F-43m phase of GaP with C-for-P substitution at 6.25% of the P positions (doping level 1.5×10²¹ cm⁻³), periodic array of neutral dopants, at the undoped r2SCAN lattice, no spin-orbit coupling by LAK on r2SCAN geometries (remark: not checked against measurements) -> shift of the valence band edge on doping (aligned at the host's cores) 0.088 eV, spectral weight kept by the valence band edge 98 %, share of the valence band edge on C 4.6 %, shift of the conduction band edge on doping (aligned at the host's cores) 0.093 eV, spectral weight kept by the conduction band edge 96 %, share of the conduction band edge on C 0.9 %
silicon-doped InSb (F-43m) with a dopant concentration of 9.0×10²⁰ atoms/cm³ (6.25% of the antimony replaced), periodic array of neutral dopants, at the undoped r2SCAN+rVV10 lattice, no spin-orbit coupling by TASK on r2SCAN geometries (remark: not checked against measurements) -> shift of the valence band edge on doping (aligned at the host's cores) 0.085 eV, spectral weight kept by the valence band edge 99 %, share of the valence band edge on Si 3.0 %, shift of the conduction band edge on doping (aligned at the host's cores) 0.105 eV, spectral weight kept by the conduction band edge 99 %, share of the conduction band edge on Si 2.8 %
4H polytype of SiC (P6₃mc) in which thallium occupies 1.56% of the carbon sites (7.6×10²⁰ dopants per cm³), periodic array of neutral dopants, site beside 4 Si (hexagonal), at the undoped r2SCAN lattice, site symmetry 3m, no spin-orbit coupling by TASK on r2SCAN geometries (remark: not checked against measurements; another form is close in energy, and other methods may prefer it) -> shift of the valence band edge on doping (aligned at the host's cores) -0.117 eV, spectral weight kept by the valence band edge 86 %, share of the valence band edge on Tl 0.6 %, spin splitting of the valence band edge (minority minus majority) 0.011 eV, shift of the conduction band edge on doping (aligned at the host's cores) 0.008 eV, spectral weight kept by the conduction band edge 93 %
4H-SiC (P63mc) with Pb on 2.78% of the C sites (1.3×10²¹ cm⁻³), periodic array of neutral dopants, site beside 4 Si (hexagonal), at the undoped r2SCAN lattice, site symmetry 3m, no spin-orbit coupling by HSE06 on r2SCAN geometries (remark: not checked against measurements; another form is close in energy, and other methods may prefer it) -> shift of the valence band edge on doping (aligned at the host's cores) -0.219 eV, spectral weight kept by the valence band edge 79 %, share of the valence band edge on Pb 1.1 %, shift of the conduction band edge on doping (aligned at the host's cores) -0.065 eV, spectral weight kept by the conduction band edge 90 %, share of the conduction band edge on Pb 5.4 %